Simulation summary

[transition-state theory on optB88-vdW//r²SCAN+rVV10] amorphous Si3N4 with 4.3 NH2 and 4.3 NH per nm², reaction N-H* + Ru(EtCp)2 → N-Ru(EtCp)* + EtCpH (Ru(EtCp)2 = bis(ethylcyclopentadienyl)ruthenium) at a full inhibitor layer of benzotriazole (bound by benzotriazole + NH2* → C6H4N3* + NH3; 3.4 per nm²), 1.16 nm² cell, gas at 10 Pa (remark: not checked against measurements; a structure isn't fully relaxed; from a constrained structure, not a true saddle; its edge-sharing tetrahedra may be unusually reactive; one patch of a glass that a learned potential made; the final products' energy is unknown; the slab has a lower form; with estimated vibrations): log10 of the net turnover frequency in s⁻¹ at 150 °C, neglecting competing reactions = -65.5, log10 of the net turnover frequency in s⁻¹ at 250 °C, neglecting competing reactions = -53.2, log10 of the net turnover frequency in s⁻¹ at 350 °C, neglecting competing reactions = -44.9
[transition-state theory on HSE06-D3(BJ)//r²SCAN+rVV10] hydroxylated m-ZrO2(-111) with 4.5 × 10¹⁴ bridging OH/cm², reaction [C4H11O3P]* + Ru(tmm)(CO)3 → [C4H11O3P]Ru(tmm)(CO)2* + CO (Ru(tmm)(CO)3 = tricarbonyl(trimethylenemethane)ruthenium) at a full inhibitor layer of butylphosphonic acid (bound by BuPO3H2 + OH* → PC4H10O3* + H2O; 4.5 per nm²), supercell area 1.33 nm², p_gas = 10 Pa (remark: not checked against measurements; an unconfirmed saddle; the reference layer relaxed to a lower form; the separated products may be too high; with estimated vibrations): log10 of the net turnover frequency in s⁻¹ at 150 °C, neglecting competing reactions = -22.5, log10 of the net turnover frequency in s⁻¹ at 250 °C, neglecting competing reactions = -18.1, log10 of the net turnover frequency in s⁻¹ at 350 °C, neglecting competing reactions = -15.1
[transition-state theory on ωB97M-V//r²SCAN+rVV10] amorphous SiO2 with 4.1 OH/nm², reaction O-H* + MoO2Cl2 → O-MoO2Cl* + HCl at a full inhibitor layer of trimethoxy(propyl)silane (bound by Si(nPr)(OMe)3 + H* → SiC5H13O2* + CH4O; 2.8 per nm²), supercell area 1.45 nm², p_gas = 10 Pa (remark: not checked against measurements; one patch of a glass that a learned potential made; the slab has a lower form; with estimated vibrations): log10 of the net turnover frequency in s⁻¹ at 250 °C, neglecting competing reactions = -8.6, log10 of the net turnover frequency in s⁻¹ at 400 °C, neglecting competing reactions = -7.0, log10 of the net turnover frequency in s⁻¹ at 550 °C, neglecting competing reactions = -5.9
[transition-state theory on optB88-vdW//r²SCAN+rVV10] amorphous Al2O3 with 7.2 OH/nm², reaction O-H* + PCl3 → O-PCl2* + HCl, supercell area 1.11 nm², p_gas = 10 Pa (remark: r2SCAN+rVV10 missed its lab check on sticking probabilities; a lower path may exist; includes a surface proton's move; one patch of a glass that a learned potential made; other bonds change too; the slab has a lower form): log10 of the net turnover frequency in s⁻¹ at 150 °C, neglecting competing reactions = -1.7, log10 of the net turnover frequency in s⁻¹ at 250 °C, neglecting competing reactions = -1.5, log10 of the net turnover frequency in s⁻¹ at 350 °C, neglecting competing reactions = -1.4, log10 of the net turnover frequency in s⁻¹ at 450 °C, neglecting competing reactions = -1.3
[transition-state theory on optB88-vdW//r²SCAN+rVV10] TiN(111), with a full layer of O in the places of the next N, and H on one O in three, reaction C5H13O3Si* + H* → C5H14O3Si at a full inhibitor layer of trimethoxy(propyl)silane (bound by Si(nPr)(OMe)3 + H* → SiC5H13O2* + CH4O; 1.8 per nm²), 1.62 nm² cell (remark: r2SCAN+rVV10 missed its lab check on layers' densities and losses; with estimated vibrations): log10 of the net turnover frequency in s⁻¹ at 150 °C, neglecting competing reactions = -21.6, log10 of the net turnover frequency in s⁻¹ at 250 °C, neglecting competing reactions = -13.6, log10 of the net turnover frequency in s⁻¹ at 350 °C, neglecting competing reactions = -8.2, log10 of the net turnover frequency in s⁻¹ at 450 °C, neglecting competing reactions = -4.4
[transition-state theory on ωB97M-V//r²SCAN+rVV10] hydroxylated monoclinic HfO2(-111), with 2.3 terminal OH and 2.3 bridging OH per nm², reaction aniline → NHPh* + H* (by N-H scission), 1.31 nm² cell, gas at 10 Pa (remark: r2SCAN+rVV10 missed its lab check on sticking probabilities; the adsorbed and transition states count from slightly different forms of the surface; the product can fall back, so it assumes a further step that takes 1 s; the reference surface relaxed to a lower form; the surface rearranged as it relaxed; with estimated vibrations): log10 of the net turnover frequency in s⁻¹ at 150 °C, neglecting competing reactions = -9.4, log10 of the net turnover frequency in s⁻¹ at 250 °C, neglecting competing reactions = -7.5, log10 of the net turnover frequency in s⁻¹ at 350 °C, neglecting competing reactions = -6.5, log10 of the net turnover frequency in s⁻¹ at 450 °C, neglecting competing reactions = -7.1
[transition-state theory on HSE06-D3(BJ)//r²SCAN+rVV10] amorphous TiO2 with 4.1 OH/nm², reaction O-[C4H12NSi]* + Ti(NMe2)4 → O-Ti(NMe2)3* + [C4H12NSi]NMe2* (Ti(NMe2)4 = tetrakis(dimethylamido)titanium) at a full inhibitor layer of bis(dimethylamino)dimethylsilane (bound by SiMe2(NMe2)2 + H* → SiC4H12N* + C2H7N; 2.0 per nm²), supercell area 1.46 nm², p_gas = 10 Pa (remark: not checked against measurements; from a constrained structure, not a true saddle; one patch of a glass that a learned potential made; the product can fall back, so it assumes a further step that takes 1 s; the true top may be higher; with estimated vibrations): log10 of the net turnover frequency in s⁻¹ at 150 °C, neglecting competing reactions = -16.1, log10 of the net turnover frequency in s⁻¹ at 250 °C, neglecting competing reactions = -16.6, log10 of the net turnover frequency in s⁻¹ at 350 °C, neglecting competing reactions = -17.0
[transition-state theory on optB88-vdW//r²SCAN+rVV10] clean W(110), reaction HfCp(NMe2)3 → Hf(C5H5)(NMe2)2* + NMe2* (HfCp(NMe2)3 = (cyclopentadienyl)tris(dimethylamido)hafnium) at a full inhibitor layer of (dimethylamino)trimethylsilane (bound by SiMe3(NMe2) → SiC5H14N* + ½ H2; 2.0 per nm²), supercell area 1.48 nm², p_gas = 10 Pa (remark: not checked against measurements; from a constrained structure, not a true saddle; the final products' energy is unknown; the inhibitors move aside, over an unknown barrier; with estimated vibrations): log10 of the net turnover frequency in s⁻¹ at 150 °C, neglecting competing reactions = -30.6, log10 of the net turnover frequency in s⁻¹ at 250 °C, neglecting competing reactions = -26.1, log10 of the net turnover frequency in s⁻¹ at 350 °C, neglecting competing reactions = -23.0
[transition-state theory on optB88-vdW//r²SCAN+rVV10] clean Ru(0001), reaction HfCl4 → HfCl3* + Cl* at a full inhibitor layer of HCOOH (bound by HCOOH → CHO2* + ½ H2; 7.6 per nm²), supercell area 1.57 nm², p_gas = 10 Pa (remark: not checked against measurements; from a constrained structure, not a true saddle; the inhibitors move aside, over an unknown barrier; the product can fall back, so it assumes a further step that takes 1 s; with estimated vibrations): log10 of the net turnover frequency in s⁻¹ at 150 °C, neglecting competing reactions = -9.7, log10 of the net turnover frequency in s⁻¹ at 250 °C, neglecting competing reactions = -10.4, log10 of the net turnover frequency in s⁻¹ at 350 °C, neglecting competing reactions = -10.8
[transition-state theory on r²SCAN+rVV10] bare Mo(110), reaction Mo(cht)(CO)3 → Mo(cht)(CO)3* (between the inhibitors; Mo(cht)(CO)3 = tricarbonyl(cycloheptatriene)molybdenum) at a full inhibitor layer of ethanol (bound by EtOH → C2H5O* + ½ H2; 5.9 per nm²), 1.54 nm² cell, gas at 10 Pa (remark: not checked against measurements; from a constrained structure, not a true saddle; the inhibitors move aside, over an unknown barrier; the top may be a constrained point on the way into the layer; with estimated vibrations): log10 of the net turnover frequency in s⁻¹ at 150 °C, neglecting competing reactions = -16.0, log10 of the net turnover frequency in s⁻¹ at 250 °C, neglecting competing reactions = -13.7, log10 of the net turnover frequency in s⁻¹ at 350 °C, neglecting competing reactions = -12.1
[transition-state theory on rev-vdW-DF2//r²SCAN+rVV10] bare C54-TiSi2(001), reaction pyridine → C5H4N* + H* (by C-H scission), 1.57 nm² cell, gas at 10 Pa (remark: this method missed its lab check on sticking probabilities; assumes that the H is carried off; other bonds change too; the slab has a lower form): log10 of the net turnover frequency in s⁻¹ at 150 °C, neglecting competing reactions = 4.5, log10 of the net turnover frequency in s⁻¹ at 250 °C, neglecting competing reactions = 4.4, log10 of the net turnover frequency in s⁻¹ at 350 °C, neglecting competing reactions = 4.4, log10 of the net turnover frequency in s⁻¹ at 450 °C, neglecting competing reactions = 4.3
[transition-state theory on r²SCAN+rVV10] Cu2O(100) with 5.6 bridging OH per nm² (a model of copper's native oxide), reaction O-[C3H9Si]* + MoCl5 → O-MoCl4* + [C3H9Si]Cl at a full inhibitor layer of (dimethylamino)trimethylsilane (bound by SiMe3(NMe2) + H* → SiC3H9* + C2H7N; 2.8 per nm²), less one molecule per cell,, 1.43 nm² cell, gas at 10 Pa (remark: not checked against measurements; an unconfirmed saddle; other bonds change too; with estimated vibrations): log10 of the net turnover frequency in s⁻¹ at 250 °C, neglecting competing reactions = -10.3, log10 of the net turnover frequency in s⁻¹ at 400 °C, neglecting competing reactions = -5.2, log10 of the net turnover frequency in s⁻¹ at 550 °C, neglecting competing reactions = -1.9
[transition-state theory on r²SCAN+rVV10] bare Cu(111), reaction [C6H5S]* + RuO4 → [C6H5S]ORuO3* at a full inhibitor layer of benzenethiol (bound by PhSH → C6H5S* + ½ H2; 5.4 per nm²), less one molecule per cell,, 1.48 nm² cell, gas at 10 Pa (remark: not checked against measurements; from a constrained structure, not a true saddle; the adsorbed precursor is ionized, so this holds only at about one per cell; the rate leaves out the wait in a deeper state, so may be far too fast; the top may be a constrained point on the way into the layer; with estimated vibrations): log10 of the net turnover frequency in s⁻¹ at 150 °C, neglecting competing reactions = 2.2, log10 of the net turnover frequency in s⁻¹ at 250 °C, neglecting competing reactions = 1.9, log10 of the net turnover frequency in s⁻¹ at 350 °C, neglecting competing reactions = 1.7
[transition-state theory on HSE06-D3(BJ)//r²SCAN+rVV10] Si(100)-(2×1):NH2,H (one pair per dimer, NH2 confined to one side of the dimer row), reaction Si-H* + SiMe3(NMe2) → Si-SiMe3* + HNMe2 (SiMe3(NMe2) = (dimethylamino)trimethylsilane), supercell area 1.18 nm², p_gas = 10 Pa (remark: r2SCAN+rVV10 missed its lab check on sticking probabilities; a higher saddle may lie on the way; the saddle covers only part of the step; with estimated vibrations): log10 of the net turnover frequency in s⁻¹ at 150 °C, neglecting competing reactions = -13.6, log10 of the net turnover frequency in s⁻¹ at 250 °C, neglecting competing reactions = -11.7, log10 of the net turnover frequency in s⁻¹ at 350 °C, neglecting competing reactions = -10.3, log10 of the net turnover frequency in s⁻¹ at 450 °C, neglecting competing reactions = -9.3
[transition-state theory on HSE06-D3(BJ)//r²SCAN+rVV10] amorphous Ta2O5 with 4.7 OH/nm², reaction O-H* + MoO2Cl2 → O-MoOCl2(OH)* at a full inhibitor layer of ethanol (bound by EtOH + OH* → C2H5O* + H2O; 4.7 per nm²), less one molecule per cell,, supercell area 1.27 nm², p_gas = 10 Pa (remark: not checked against measurements; one patch of a glass that a learned potential made; the product can fall back, so it assumes a further step that takes 1 s; the slab has a lower form; with estimated vibrations): log10 of the net turnover frequency in s⁻¹ at 250 °C, neglecting competing reactions = -8.0, log10 of the net turnover frequency in s⁻¹ at 400 °C, neglecting competing reactions = -9.3, log10 of the net turnover frequency in s⁻¹ at 550 °C, neglecting competing reactions = -10.1
[transition-state theory on rev-vdW-DF2//r²SCAN+rVV10] H-covered Si0.5Ge0.5(100)-(2×1) in which both atoms of every dimer carry one H each, reaction aniline → NHPh* + H* (by N-H scission, opening one of the surface's Si-Ge bonds), supercell area 1.22 nm², p_gas = 10 Pa (remark: this method missed its lab check on sticking probabilities; one random arrangement of the alloy; the product can fall back, so it assumes a further step that takes 1 s): log10 of the net turnover frequency in s⁻¹ at 150 °C, neglecting competing reactions = -8.3, log10 of the net turnover frequency in s⁻¹ at 250 °C, neglecting competing reactions = -9.3, log10 of the net turnover frequency in s⁻¹ at 350 °C, neglecting competing reactions = -9.9, log10 of the net turnover frequency in s⁻¹ at 450 °C, neglecting competing reactions = -10.3
[transition-state theory on HSE06-D3(BJ)//r²SCAN+rVV10] wurtzite-structure (B4) CoO(0001) with 5.7 bridging OH per nm², standing in for the native oxide of cobalt, reaction BuSH → SBu* + H* (by S-H scission; BuSH = butanethiol), supercell area 1.40 nm², p_gas = 10 Pa (remark: r2SCAN+rVV10 missed its lab check on sticking probabilities; a lower path may exist; an unconfirmed saddle; includes a rearrangement of the surface; the product can fall back, so it assumes a further step that takes 1 s; with estimated vibrations): log10 of the net turnover frequency in s⁻¹ at 150 °C, neglecting competing reactions = 4.4, log10 of the net turnover frequency in s⁻¹ at 250 °C, neglecting competing reactions = 2.2, log10 of the net turnover frequency in s⁻¹ at 350 °C, neglecting competing reactions = -0.4, log10 of the net turnover frequency in s⁻¹ at 450 °C, neglecting competing reactions = -2.2
[transition-state theory on r²SCAN+rVV10] amorphous MoO3 with 4.1 × 10¹⁴ OH/cm² (model of Mo native oxide), reaction Hf(NMe2)4 → Hf(NMe2)3* + NMe2* (Hf(NMe2)4 = tetrakis(dimethylamido)hafnium) at a full inhibitor layer of aniline (bound by aniline + OH* → C6H6N* + H2O; 2.7 per nm²), supercell area 1.46 nm², p_gas = 10 Pa (remark: not checked against measurements; a structure isn't fully relaxed; from a constrained structure, not a true saddle; one patch of a glass that a learned potential made; the product can fall back, so it assumes a further step that takes 1 s; with estimated vibrations): log10 of the net turnover frequency in s⁻¹ at 150 °C, neglecting competing reactions = -2.2, log10 of the net turnover frequency in s⁻¹ at 250 °C, neglecting competing reactions = -1.7, log10 of the net turnover frequency in s⁻¹ at 350 °C, neglecting competing reactions = -3.2